First-principles data

Compound & Symmetry & Theory & Result \\
\hline
MgCdCs$_2$I$_2$Br$_4$ & I4/mmm, #139 & GGA-PBEsol & lowest optical phonon at the zone centre (negative if imaginary) -26.16 cm⁻¹ \\
Al$_2$GaInN$_3$As & Cm, #8 & r²SCAN & lowest optical phonon at the zone centre (negative if imaginary) 126.3 cm⁻¹ \\
GaAlCuS$_3$Br & Cm, #8 & r²SCAN & shortest distance from Al to its first shell of neighbours 2.255 Å; longest distance from Al to its first shell of neighbours 2.300 Å \\
Al$_3$CuTi$_2$ & P3m1, #156 & MS-PBEl & density of states within about 0.2 eV of the Fermi level 0.601 states/eV per atom \\